## Hg1 Nb1 Ta3 (P4/nmm), (001) slab
r2SCAN results
specific surface energy: 0.75 J/m²